{"compound": "Co₃Ni₂Ag", "space_group": "P6̄m2", "method": "DFT (r2SCAN)", "transverse sound velocity v_t of the polycrystalline aggregate [km s⁻¹]": 2.657, "Debye temperature from elastic constants [K]": 389.9}
{"compound": "NbMo3S2Se6", "space_group": "P3m1", "system": "neutral Mo vacancy (site 3 of 3), 36-atom cell, from the pure elements", "method": "rev-vdW-DF2", "defect formation energy [eV]": 5.47}
{"compound": "TaTiMo₂Al₁₂", "space_group": "I4/mmm", "system": "neutral antisite Ta on the Mo sublattice (TaMo), vs. pure elements, 32 atoms/cell", "method": "rev-vdW-DF2", "remark": "doubtful: it includes the strain energy of another functional's geometry", "defect formation energy [eV]": -0.19}
{"compound": "Cu₂Ge₃O₈", "space_group": "C2/m", "method": "DFT (r2SCAN)", "remark": "not the ground state", "calculated E_gap [eV]": 0.78}
{"compound": "IrAl2", "space_group": "P-62m", "system": "(10-10) surface, 6.1 Å film", "method": "PET-OMAD-S (machine-learned potential)", "surface formation energy [J/m²]": 1.92}
{"compound": "V6GaRh", "space_group": "Pm-3", "method": "DFT (r2SCAN)", "average DOS within approximately ±0.4 eV of the Fermi level [states/eV per atom]": 1.016}
{"compound": "delafossite CuAlO₂", "space_group": "R3̄m", "system": "substitutional Bi impurity at the Cu site (BiCu), 1-in-13 replacement", "method": "TM", "remark": "doubtful: it includes the strain energy of another functional's geometry", "substitution energy [eV]": 1.33}
{"compound": "InGaSe3", "space_group": "Cc", "method": "PET-OMAD-S (machine-learned potential)", "formation energy per atom [eV atom⁻¹]": -0.52}
{"compound": "Fe₅Pt₄Ni₇", "space_group": "Pmmm", "system": "substitutional Zn impurity at the Ni site (ZnNi) (site 1 of 5), 14.3% Zn substitution", "method": "DFT (r2SCAN)", "average DOS within approximately ±0.4 eV of the Fermi level [states/eV per atom]": 0.608, "spin polarization ratio near the Fermi energy [%]": -61.55, "total magnetization of the cell [μB]": 21.96, "maximum spin magnetic moment on a single atom [μB]": 3.352}
{"compound": "Hf₃NbTi₂C₆", "space_group": "C2/m", "system": "neutral antisite Nb on the Hf sublattice (NbHf) (site 1 of 2), calculated in a cell of 24 atoms", "method": "HSEsol", "average DOS within approximately ±0.4 eV of the Fermi level [states/eV per atom]": 0.177}
{"compound": "pyrochlore In₂Si₂O₇", "system": "substitutional W impurity at the In site (WIn), 1-in-8 replacement", "method": "r²SCAN+rVV10", "substitution energy [eV]": 2.58}
{"compound": "LaAuS₂", "space_group": "C2/m", "system": "(010) facet, film 9.2 angstroms in thickness", "method": "DFT (r2SCAN)", "ionization potential [eV]": 5.35}
{"compound": "D03 Fe3Ga", "space_group": "Fm-3m", "observed": "ordered moment = 1.5 μB (for Fe, 298 K, site A)", "method": "LDA (VWN)", "average DOS within approximately ±0.4 eV of the Fermi level [states/eV per atom]": 1.052, "spin polarization ratio near the Fermi energy [%]": -31.88, "maximum spin magnetic moment on a single atom [μB]": 2.434}
{"compound": "TaMoS₂Se₂", "space_group": "Pmc2₁", "system": "neutral S vacancy defect (VS) (next to 1 Mo and 2 Ta), calculated in a cell of 24 atoms", "method": "r²SCAN+SOC", "average DOS within approximately ±0.4 eV of the Fermi level [states/eV per atom]": 0.356}
{"compound": "Ta₄Mn", "space_group": "I4/m", "system": "(110) facet, film 5.1 angstroms in thickness", "method": "hybrid DFT (HSE06)", "calculated E_gap [eV]": 0.00}
{"compound": "BaZrPd2Sb2", "space_group": "P-3m1", "system": "(11-20) surface, 6.8 Å film", "method": "DFT (r2SCAN)", "surface formation energy [J/m²]": 0.87}
{"compound": "TaNb₂Ge₂", "space_group": "P4/mbm", "system": "(100) facet, film 6.8 angstroms in thickness", "method": "DFT (PBEsol)", "surface formation energy [J/m²]": 2.40}
{"compound": "Sc₅PS₄", "space_group": "Immm", "system": "neutral native S interstitial (Sᵢ), calculated in a cell of 30 atoms", "method": "DFT (r2SCAN)", "displacement d_max of the most displaced host atom [Å]": 0.515}
{"compound": "LaY₂Pd₉", "space_group": "P4/mmm", "system": "neutral native Pd interstitial (Pdᵢ), vs. pure elements, 24 atoms/cell", "method": "r²SCAN+D3(BJ)", "defect formation energy [eV]": 1.77}
{"compound": "Ca₅Bi₃O₁₂", "space_group": "P6̄2m", "system": "neutral O vacancy defect (VO) (5-fold site), calculated in a cell of 40 atoms", "method": "hybrid DFT (HSE06)", "average DOS within approximately ±0.4 eV of the Fermi level [states/eV per atom]": 0.028}
{"compound": "HfTiS₂Se₂", "space_group": "Pm", "system": "sheet, 1-layer", "method": "DFT-LDA", "remark": "doubtful: the gap is so narrow that the bands may be crossed or inverted", "calculated minimum direct band gap [eV]": 0.108}
{"compound": "GaAl₂N₃", "space_group": "I4̄m2", "system": "neutral antisite Ga on the N sublattice (GaN) (next to 2 Al and 2 Ga), calculated in a cell of 54 atoms", "method": "DFT (r2SCAN)", "total magnetization of the cell [μB]": 2}
{"compound": "Ca4MgAg5", "space_group": "P4/mmm", "system": "Sr substituting for Ca (8-fold site), 1 in 16", "method": "DFT (r2SCAN)", "substitution energy [eV]": 0.19}
{"compound": "LaHf₂Ir₂", "space_group": "I4/mmm", "system": "neutral antisite Hf on the La sublattice (HfLa), calculated in a cell of 25 atoms", "method": "TASK", "average DOS within approximately ±0.4 eV of the Fermi level [states/eV per atom]": 0.743}
{"compound": "Ti5TaCo4", "space_group": "P4/mmm", "system": "(110) surface, 6.3 Å film", "method": "DFT (r2SCAN)", "remark": "doubtful", "⟨d_NN⟩ [Å]": 2.514, "slab thickness between the outermost nuclei [Å]": 4.360, "separation of the closest pair of atoms [Å]": 2.390}
{"compound": "Cd₃HgS₂Te₂", "space_group": "P3m1", "system": "(112̄0) facet, film 6.5 angstroms in thickness", "method": "BEEF-vdW", "remark": "doubtful: it includes the strain energy of another functional's geometry", "surface formation energy [J/m²]": 0.21}
{"compound": "YAuAgIn", "system": "(110) film, about 10 Å thick, with Pd for the outermost Ag", "method": "hybrid DFT (HSE06)", "average DOS within approximately ±0.2 eV of the Fermi level [states/eV per atom]": 0.407}
{"compound": "HfZrTi₂C₂N₂", "space_group": "C2/m", "method": "PET-OMat-S (machine-learned potential)", "G_VRH [GPa]": 160.6, "VRH-averaged elastic modulus E [GPa]": 394.5, "highest phonon frequency at q = 0 for the cell used in the calculation [cm⁻¹]": 684.1, "E_mix (ref. HfTi₃C₂N₂ and HfZr₃C₂N₂, both R3̄m) [meV atom⁻¹]": 35.38, "ν (Hill average)": 0.228, "polycrystalline P-wave velocity [km s⁻¹]": 7.677}
{"compound": "InBi2Se4", "space_group": "R-3m", "method": "rVV10", "average DOS within approximately ±0.2 eV of the Fermi level [states/eV per atom]": 0.617}
{"compound": "Co₃B", "space_group": "Pnma", "system": "(100) facet, film 5.1 angstroms in thickness", "method": "r²SCAN+rVV10", "average DOS within approximately ±0.2 eV of the Fermi level [states/eV per atom]": 0.670, "spin polarization ratio near the Fermi energy [%]": -40.97, "maximum spin magnetic moment on a single atom [μB]": 1.904}
{"compound": "AgH3NBr", "space_group": "P21/m", "system": "(010) surface, 5.9 Å film", "method": "HISS", "remark": "doubtful: it includes the strain energy of another functional's geometry", "surface formation energy [J/m²]": 0.07}
{"compound": "Ti₂Hf₂MoC₅", "space_group": "R3̄m", "system": "neutral C vacancy defect (VC) (next to 3 Hf and 3 Mo), calculated in a cell of 40 atoms", "method": "DFT (r2SCAN)", "mean outward displacement of first-shell atoms from the defect site [Å]": 0.081, "displacement d_max of the most displaced host atom [Å]": 0.128}